1. wurtzite AlN in P63mc, Y on Al's site next to interstitial N, charge +3: r2SCAN meta-GGA (remark: such values missed their lab check, which had only other elements; an unsure alignment) initial-state Al 2p core-level binding energy shift relative to the pristine crystal for an atom 2.4 Å from the defect center 1.71 eV, initial-state Al 2p BE shift vs. pristine bulk (one atom at 2.7 Å from the defect center, lower-valued of 2 distinct environments there) 1.68 eV, initial-state chemical shift of the aluminum 2p binding energy, referenced to the perfect lattice, for the atom with the higher value of 2 distinct kinds lying 2.7 Å from the centre of the defect 2.06 eV, initial-state Al 2p core-level binding energy shift relative to the pristine crystal for an atom 3.1 Å from the defect center 1.08 eV, initial-state Al 2p core-level binding energy shift relative to the pristine crystal for an atom 3.3 Å from the defect center 1.57 eV, initial-state Al 2p core-level binding energy shift relative to the pristine crystal for an atom 3.9 Å from the defect center 1.69 eV